According to PET-OMat-S (machine-learned potential), CaPd₂PAs [I4mm] has an elastic constant C44 of 36.71 GPa, a Poisson's ratio (Hill average) of 0.350, a longitudinal speed of sound in a polycrystal of 4.615 km/s, a transverse speed of sound in a polycrystal of 2.218 km/s and an elastic Debye temperature of 282.2 K.